DFT (r2SCAN) predicts that gallium diffusing by the vacancy mechanism in orthorhombic Ni$_{2}$Si (space group No. 62) (Ni-substitutional, in a pair with V_Ni, axes chosen so that c > a > b) has a QTAIM charge of Ga in the ground-state configuration of 0.45 e, a Ga magnetic moment in the lowest-energy configuration of 0 μ_B, a defect relaxation volume in the ground state of -0.1 Å³, a shortest Ga-Ni distance in the lowest-energy state of 2.44 angstrom and a shortest Ga-Si distance in the lowest-energy state of 2.50 angstrom.

r²SCAN on r²SCAN+rVV10 geometries gives a Ga atom (in ClGa; bonded to Cl, and to 2 O of the surface) of the adsorbed product of the step O-GaCl2* + H → O-GaCl* + HCl (earlier: GaCl3 monomer binds at O-H and loses Cl as HCl) on (101) face of alpha-cristobalite SiO$_{2}$ carrying 4.9 hydroxyls per square nanometre as single silanols (at a coverage of 0.61/nm²) (remark: the product may have lower forms) a Bader atomic charge q(Ga) in the electronic ground state of 1.25 e, a Bader charge of Ga with the core hole (hole charge included) of 1.68 e, an on-site spin magnetic moment μ$_{s}$ of Ga (ground state, no core hole) of 0.38 μ_B, an on-site spin magnetic moment μ$_{s}$ of Ga (XPS final state, with core hole) of 0.32 μ_B and a core-hole-induced increase in the adsorbate's Bader electron count (overestimates CT) of 0.36.

DFT (r2SCAN) predicts that the Hf$_\text{Ga}$-Li$_\text{Ga}$ associate in β-Ga$_{2}$O$_{3}$ (space group No. 12) (charge state -1, at the Ga site coordinated by 6 O at 1.94–2.07 Å) has a net Bader charge of one gallium atom located 4.4 Å from the centre of the defect of 1.99 e.

r²SCAN on r²SCAN+rVV10 geometries predicts that a surface Ga atom (bonded to 4 O, and to N of the adsorbate; 0.8 Å below the adsorbate-free surface's top heavy atom) beside intact adsorbed Hf(NEtMe)4 on a-InGaZnO$_{4}$ functionalized with OH at 6.9 groups/nm² (at a coverage of 0.43/nm²) (remark: one small patch, and a learned potential made the glass; the surface is metastable, as it has a lower form; at best metastable, as a reacted form is lower) has a Bader atomic charge q(Ga) in the electronic ground state of 1.89 e and a Bader charge of Ga with the core hole (hole charge included) of 2.26 e.

DFT (r2SCAN) predicts that an extra Ga atom in amorphous Pd80Si20 (relaxed from the largest voids, mean over sites) (remark: a learned potential made the glass) has a net atomic charge of Ga at its resting site from Bader analysis of 0.68 e, a Bader volume of Ga at its equilibrium site of 11.3 Å³, a local magnetic moment of Ga in the relaxed position of 0 μ_B and a nearest-neighbor distance of Ga in the relaxed structure of 2.45 angstrom.

DFT (r2SCAN) gives interstitial Ga in amorphous La$_{2}$Si$_{2}$O$_{7}$ (defect charge +3, energetically preferred site of each cell, arithmetic mean over cells) (remark: a learned potential made the glass) a Bader charge of Ga of 1.97 e and a net spin moment of 0.0 μ_B.

DFT (r2SCAN) gives a Ga$_\text{Si}$ center in tetragonal MoSi$_{2}$ (space group No. 139) a Bader charge on Ga of 0.13 e, a local magnetic moment on Ga of 0 μ_B, a relaxation volume of 2.4 Å³, a nearest Ga–Si separation of 2.59 angstrom and a nearest Ga–Mo separation of 2.64 angstrom.

DFT (r2SCAN) predicts that a Ga$_\text{P}$ center in cubic GaP (in the q = -2 charge state) has a net Bader charge of one gallium atom located 0.0 Å from the centre of the defect of -0.09 e, an average net Bader charge of 4 gallium atoms at a distance of 2.3 Å from the defect centre of 0.51 e and an average net Bader charge of 11 phosphorus atoms at a distance of 3.9 Å from the defect centre of -0.80 e.